DFT results

An O atom (bonded to 1 In and 3 Zn at 1.88 to 2.16 Å) in amorphous InGaZnO₄ quenched at 270 K/ps (no defects, quench #4) was studied in HSE06 on r²SCAN geometries (remark: such values missed their lab check; a learned potential made the glass), where its oxygen-17 quadrupolar coupling C_Q equals 2.49 MHz.